DFT results

We ran DFT-r2SCAN on an In atom (bonded to 5 O; to 6 O without the defect; 2.55 Å from the defect) at an O vacancy holding two H (charge +2; as one H on metal and a hydroxyl; the missing O was bonded to 4 In; nearest metals In at 2.1 Å, In at 2.3 Å, In at 2.3 Å, In at 2.6 Å and Ga at 3.5 Å) in amorphous In-Ga-Zn-O (In:Ga:Zn = 3:1:2) (remark: such values missed their lab check, which had only other elements; a learned potential made the glass) and found that its quadrupole coupling C_Q of ¹¹⁵In is 215 MHz and its field-gradient asymmetry η is 0.28. We ran rev-vdW-DF2//r²SCAN+rVV10 on ZnEt2 adsorbed on bare tetragonal SrTiO3(001), TiO2-ended (coverage 0.83 per nm², reacted: split into ZnC2H5 (on O) and C2H5 (on Ti), 1 Zn-C bond opened) (remark: not checked against measurements; the real surface's reconstruction is left out; other products may be lower) and found that its reactive adsorption energy from the gas (negative if exothermic) is -1.23 eV. When an added oxygen atom in amorphous W4N (averaged over the simulated samples) is calculated with DFT-r2SCAN (remark: not checked against measurements; a site's energy may be too low, if the glass itself settled; a most stable site has a host atom moved to another place, and a lower one may have been missed; the glass itself settled at a site, which makes this unsure; a cell of the glass isn't fully settled; the search's rougher settings may have chosen the wrong site or path; a learned potential made the glass), the zero-point correction to the solution energy at the most stable site (from triplet O2 gas) is 0.04 eV. We ran rev-vdW-DF2 on the band of the bend of CH bonded to two C and Ru (mixed with the C-C stretch of CH bonded to two C and Ru; the 4th highest in wavenumber of 6 such; 6 modes per cell) at the reacting site after the step Ru(EtCp)2 → C14H17Ru* + H* (Ru(EtCp)2 dissociates at a C-H bond of an ethyl's CH3) on Ir(111), with a quarter layer of O in fcc hollows (2×2) (1.0 nm² cell) (remark: such values missed their lab check in r2SCAN+rVV10; the product may have lower forms) and found that its harmonic wavenumber (intensity-weighted mean) is 1018 cm-1.